Calculated properties

With r²SCAN+U, we obtain for CaLaMo2O8 (I-4) a compression modulus of 98 GPa. With r²SCAN, we obtain for CoLa2Ni3P4 (P-4m2) a compression modulus of 135 GPa. With r²SCAN, we obtain for trirutile Al2O6Te a compression modulus of 228 GPa. Calculations on In3Rb2 (I4/mmm) with r²SCAN yield a compression modulus of 19 GPa.